DFT results

We ran DD-RSH-CAM with spin-orbit coupling on Ag2CdSiTeS3 (Cm) and found that its theoretical DD-RSH-CAM direct–fundamental gap difference Eg,dir − Eg is 0.21 eV.

We ran DD-RSH-CAM with spin-orbit coupling on tetragonal rutile SnO2 and found that its theoretical DD-RSH-CAM direct–fundamental gap difference Eg,dir − Eg is 0.00 eV.